Simulation summary

Task: estimate the r²SCAN result for Nb at a substitutional site in α-tungsten (remark: the same calculation in PBEsol missed its lab check).
Answer: triply degenerate eigenvalue of the elastic dipole tensor (> 0 for dilatation of the crystal) 3.3 eV